Simulation summary

Formula & Space group & Functional & Volume [Å³/atom] \\
\hline
SmLiTe₂ & R3̄m, no. 166 & DFT-PBEsol & 28.6 \\